Computed values

DFT-r2SCAN run on PtCu7 (Fm-3m, no. 225) finished: shear modulus = 66.6 GPa, Young's modulus = 178 GPa, Poisson ratio = 0.33, density = 11 g/cm³, hydrostatic bulk modulus = 178 GPa, universal anisotropy index = 1.4
r²SCAN+rVV10 run on Y2AuTe (Cmcm, no. 63) finished: shear modulus = 34.1 GPa, Young's modulus = 88.9 GPa, Poisson ratio = 0.30, density = 7.90 g/cm³, hydrostatic bulk modulus = 75.0 GPa, universal anisotropy index = 1.3
r²SCAN+rVV10 run on Y4SnBi3 (Pm-3m, no. 221) finished: shear modulus = 30.6 GPa, Young's modulus = 78.5 GPa, Poisson ratio = 0.28, density = 7.42 g/cm³, hydrostatic bulk modulus = 60.2 GPa, universal anisotropy index = 2.1
DFT-r2SCAN run on Ce3CdAlS7 (P6_3, no. 173) finished: shear modulus = 26.9 GPa, Young's modulus = 67.7 GPa, Poisson ratio = 0.26, density = 4.71 g/cm³, hydrostatic bulk modulus = 43.9 GPa, universal anisotropy index = 1.4